Formula & Space group & System & Method & Remark & Maximum spin magnetic moment on a single atom [Bohr magnetons] \\
\hline
Cu$_2$FeAlO$_4$ & P$\bar{3}$m1 & - & r2SCAN & doubtful: the run may have ended in a false, metastable or unconverged electronic or spin state & 1.022 \\
InNiF$_6$ & R$\bar{3}$ & ferromagnetic (10$\bar{1}$0) planes stacked antiferromagnetically & r2SCAN & doubtful: the run may have ended in a false, metastable or unconverged electronic or spin state & 2.201 \\